With r2SCAN meta-GGA, we obtain for RuPd2NiGe2 (space group P-4m2) (+1% uniaxial strain along [001]) an a of 3.661 Å, a c of 6.454 Å, a mass per unit volume of 9.942 g/cc, an average nearest-neighbor distance of 2.436 Å, a min. Ru–1NN distance of 2.425 Å and a maximum distance from Ru to its first-shell neighbors of 2.589 Å.